Calculated properties

crystal & case & theory & remark & result \\
\hline
aminated monoclinic HfO2(001) with 3.8 nm⁻² of bridging NH2 and 3.8 nm⁻² of bridging OH & etch step *Hf + *OH + HBr(g) → *Hf-Br + H2O(g) (HBr turning OH into H2O), 1.06 nm² supercell & transition-state theory on HSE06-D3(BJ)//r2SCAN+rVV10 & not checked against measurements; a lower path may exist; the products lie above the transition state; the surface is metastable, as it has a lower form & log10 r (r in s⁻¹ per free site) from the gas phase at 1 Torr, 600 °C 4.1; log10 of the kinetic constant in s⁻¹ for the adsorbed molecule passing over the barrier at 25 °C 11.3; log10 of the kinetic constant in s⁻¹ for the adsorbed molecule passing over the barrier at 250 °C 11.7; log10 of the kinetic constant in s⁻¹ for the adsorbed molecule passing over the barrier at 600 °C 12.0 \\
amorphous SiO2 with 4.1 OH per nm² & etch step (*O)Si(OH)3 + H3PO4(g) → *OH + Si(OH)3(OPO(OH)2)(g) (H3PO4 breaking the last Si-O back bond; once the site has reacted with 2 H2O), at the Si that starts bonded to O at 1.61, O at 1.61, O at 1.63 and O at 1.65 Å, whose 1.63 Å bond breaks, 1.45 nm² cell & transition-state theory on HSE06-D3(BJ)//r2SCAN+rVV10 with a ωB97M-V cluster correction & r2SCAN+rVV10 missed its lab check on barriers; a higher saddle may lie on the way; one patch of a glass that a learned potential made; one site of one small amorphous model; the products lie above the transition state; the surface is metastable, as it has a lower form & log₁₀ of the barrier-crossing rate (s⁻¹ per free site) from the gas phase at 600 °C and 1 Torr -4.8; log base 10 of the per-second reaction rate constant of the adsorbed species at 25 °C -21.2; log base 10 of the per-second reaction rate constant of the adsorbed species at 250 °C -7.5; log base 10 of the per-second reaction rate constant of the adsorbed species at 600 °C -0.2 \\
hydrogen-terminated GaN(0001) surface & reaction GeH4(g) + H* → GeH3* + H2(g) (exchange with a surface group; the molecule's H atom bonds to the surface group's H atom, and the rest of the molecule stays on the surface) at a surface Ga atom, three out of four top-layer atoms carry H, 1.05 nm² simulation cell & transition-state theory on rev-vdW-DF2//r2SCAN+rVV10 & not checked against measurements & log10 r (r in s⁻¹ per free site), from the gas phase at 1 Torr and 700 °C -0.6; log10 r (r in s⁻¹ per free site), from the gas phase at 1 Torr and 900 °C 0.2; log10 r (r in s⁻¹ per free site), from the gas phase at 1 Torr and 1100 °C 0.8; log10[k(700 °C)/s⁻¹], starting from the adsorbed state 5.5; log10[k(900 °C)/s⁻¹], starting from the adsorbed state 6.7; log10[k(1100 °C)/s⁻¹], starting from the adsorbed state 7.5 \\
otherwise H-saturated 4H-SiC(0001) & reaction SiCl3CH3(g) → SiCl2CH3* + Cl* (dissociative adsorption) at two neighbouring top atoms (bare Si and bare Si), 0.98 nm² supercell & transition-state theory on RPBE//r2SCAN+rVV10 & r2SCAN+rVV10 missed its lab check on barriers; a spin crossing wasn't calculated; its electronic state is in doubt & log10 r (r in s⁻¹ per free site), from the gas phase at 1 Torr and 1100 °C -1.7; log10 r (r in s⁻¹ per free site), from the gas phase at 1 Torr and 1350 °C -1.2; log10 r (r in s⁻¹ per free site), from the gas phase at 1 Torr and 1600 °C -0.8 \\
(100) silicon with a 2×1 dimer reconstruction and every dimer atom singly H-terminated & etch step (*Si)2(*SiH)Si(CH3) + H2O(g) → (*Si)2Si(CH3)(OH) + *SiH2 (H2O breaking the Si-Si dimer bond), cell area 1.18 nm² & transition-state theory on r2SCAN+rVV10 & this method missed its lab check on barriers & log₁₀ of the barrier-crossing rate (s⁻¹ per free site) from the gas phase at 25 °C and 1 Torr -20.5; log₁₀ of the barrier-crossing rate (s⁻¹ per free site) from the gas phase at 250 °C and 1 Torr -10.9; log₁₀ of the barrier-crossing rate (s⁻¹ per free site) from the gas phase at 600 °C and 1 Torr -5.6; log base 10 of the per-second reaction rate constant of the adsorbed species at 25 °C -14.8; log base 10 of the per-second reaction rate constant of the adsorbed species at 250 °C -4.1 \\
OH/H-terminated Si0.5Ge0.5(100) (OH on Si and H on Ge in each dimer, alternating sides of the row) & etch step (*Ge)(*GeH)(*Si)Si(OH) + H2O(g) → (*Ge)(*GeH)Si(OH)2 + *SiH (H2O breaking the Si-Si back bond), reacting Si initially bonded to O (1.66 Å), Si (2.36 Å), Ge (2.40 Å) and Ge (2.47 Å), breaking the 2.36 Å bond, cell area 1.22 nm² & transition-state theory on rev-vdW-DF2//r2SCAN+rVV10 & r2SCAN+rVV10 missed its lab check on barriers; one random arrangement of the alloy & log₁₀ of the barrier-crossing rate (s⁻¹ per free site) from the gas phase at 25 °C and 1 Torr -15.5; log₁₀ of the barrier-crossing rate (s⁻¹ per free site) from the gas phase at 250 °C and 1 Torr -8.2; log₁₀ of the barrier-crossing rate (s⁻¹ per free site) from the gas phase at 600 °C and 1 Torr -4.2; log base 10 of the per-second reaction rate constant of the adsorbed species at 25 °C -14.5; log base 10 of the per-second reaction rate constant of the adsorbed species at 250 °C -3.1; log base 10 of the per-second reaction rate constant of the adsorbed species at 600 °C 3.0 \\
amorphous InGaZnO4 with 6.9 OH per nm² & reaction O-Ta(NtBu)(NEt2)2* + H2O → O-Ta(NtBu)(NEt2)(OH)* + HNEt2 (co-reactant's ligand exchange; following O-H* + Ta(NtBu)(NEt2)3 → O-Ta(NtBu)(NEt2)2* + HNEt2; the grafted Ta is bonded to two O of the surface), 1.16 nm² cell & transition-state theory on ωB97M-V//r2SCAN+rVV10 & r2SCAN+rVV10 missed its lab check on barriers; a higher saddle may lie on the way; one patch of a glass that a learned potential made; the reference surface relaxed to a lower form & log10 r (r in s⁻¹ per free site), from the gas phase at 1 Torr and 200 °C 2.6; log10 r (r in s⁻¹ per free site), from the gas phase at 1 Torr and 300 °C 2.5; log10 r (r in s⁻¹ per free site), from the gas phase at 1 Torr and 400 °C 2.4; log10[k(100 °C)/s⁻¹], starting from the adsorbed state 2.0; log10[k(200 °C)/s⁻¹], starting from the adsorbed state 4.3; log10[k(300 °C)/s⁻¹], starting from the adsorbed state 5.7 \\
Si(001)-2×1 with H background coverage around the reaction site and one Ga atom just beneath that site & reaction Si2H6(g) → SiH3* + SiH3* (dissociative adsorption) at the two atoms of one dimer (bare Si and bare Si), 2.36 nm² supercell & transition-state theory on HSE06-D3(BJ)//r2SCAN+rVV10 & r2SCAN+rVV10 missed its lab check on barriers & log10 r (r in s⁻¹ per free site), from the gas phase at 1 Torr and 400 °C 2.4; log10 r (r in s⁻¹ per free site), from the gas phase at 1 Torr and 600 °C 2.4; log10 r (r in s⁻¹ per free site), from the gas phase at 1 Torr and 800 °C 2.4; log10 r (r in s⁻¹ per free site), from the gas phase at 1 Torr and 1000 °C 2.5; log10[k(400 °C)/s⁻¹], starting from the adsorbed state 8.7; log10[k(600 °C)/s⁻¹], starting from the adsorbed state 9.6 \\
β-Si3N4(0001) with 6.0 NH2 and 6.0 NH per nm² & etch step (*N)2(*NH)SiF + NH3(g) → (*N)2SiF(NH2)···*NH2 (NH3 adding across the Si-N back bond (to *NH)), 1.50 nm² cell & transition-state theory on HSE06-D3(BJ)//r2SCAN+rVV10 & r2SCAN+rVV10 missed its lab check on barriers; a higher saddle may lie on the way & log₁₀ of the barrier-crossing rate (s⁻¹ per free site) from the gas phase at 25 °C and 1 Torr -30.6; log₁₀ of the barrier-crossing rate (s⁻¹ per free site) from the gas phase at 250 °C and 1 Torr -16.6; log₁₀ of the barrier-crossing rate (s⁻¹ per free site) from the gas phase at 600 °C and 1 Torr -9.0; log base 10 of the per-second reaction rate constant of the adsorbed species at 25 °C -26.4; log base 10 of the per-second reaction rate constant of the adsorbed species at 250 °C -10.6; log base 10 of the per-second reaction rate constant of the adsorbed species at 600 °C -2.1 \\
Ge(111):F (1 F per top Ge) & etch step (*Ge)3GeF + HF(g) → (*Ge)2GeF2 + *GeH (HF breaking the Ge-Ge back bond), cell area 1.25 nm² & transition-state theory on RPBE//r2SCAN+rVV10 & r2SCAN+rVV10 missed its lab check on barriers; a structure isn't fully relaxed & log₁₀ of the barrier-crossing rate (s⁻¹ per free site) from the gas phase at 25 °C and 1 Torr -30.6; log₁₀ of the barrier-crossing rate (s⁻¹ per free site) from the gas phase at 250 °C and 1 Torr -16.3; log₁₀ of the barrier-crossing rate (s⁻¹ per free site) from the gas phase at 600 °C and 1 Torr -8.6 \\
clean (001) surface of germanium with 2×1 periodicity & reaction PH3(g) → PH2* + H* (dissociative adsorption; PH2 goes to the Ge atom and H to the Sn atom) at neighbouring atoms of two dimers in one row (bare Ge and bare Sn), 2.56 nm² supercell & transition-state theory on rev-vdW-DF2//r2SCAN+rVV10 & r2SCAN+rVV10 missed its lab check on barriers & log10 r (r in s⁻¹ per free site), from the gas phase at 1 Torr and 300 °C 1.8; log10 r (r in s⁻¹ per free site), from the gas phase at 1 Torr and 400 °C 1.9; log10 r (r in s⁻¹ per free site), from the gas phase at 1 Torr and 500 °C 1.9; log10[k(300 °C)/s⁻¹], starting from the adsorbed state 5.8; log10[k(400 °C)/s⁻¹], starting from the adsorbed state 6.8; log10[k(500 °C)/s⁻¹], starting from the adsorbed state 7.5 \\
clean Pd(111) & etch step CH3Cl(g) → CH3 (on 1 Pd) + Cl (on 3 Pd) (CH3Cl breaking its C-Cl bond), 1.05 nm² supercell & transition-state theory on RPBE//r2SCAN+rVV10 & not checked against measurements; its electronic state is in doubt & log10 r (r in s⁻¹ per free site) from the gas phase at 1 Torr, 25 °C -16.1; log10 r (r in s⁻¹ per free site) from the gas phase at 1 Torr, 250 °C -7.6; log10 r (r in s⁻¹ per free site) from the gas phase at 1 Torr, 600 °C -2.7 \\
hydroxylated α-Al2O3(0001) with 15.3 bridging OH/nm² & reaction O-H* + SiH2Cl2 → O-SiH2Cl* + HCl (first ligand exchange), 1.37 nm² supercell & transition-state theory on ωB97M-V//r2SCAN+rVV10 & r2SCAN+rVV10 missed its lab check on barriers; the products lie above the transition state & log10 r (r in s⁻¹ per free site), from the gas phase at 1 Torr and 100 °C 3.1; log10 r (r in s⁻¹ per free site), from the gas phase at 1 Torr and 200 °C 2.5; log10 r (r in s⁻¹ per free site), from the gas phase at 1 Torr and 300 °C 2.1; log10 r (r in s⁻¹ per free site), from the gas phase at 1 Torr and 400 °C 1.9; log10[k(100 °C)/s⁻¹], starting from the adsorbed state 8.4; log10[k(200 °C)/s⁻¹], starting from the adsorbed state 9.2 \\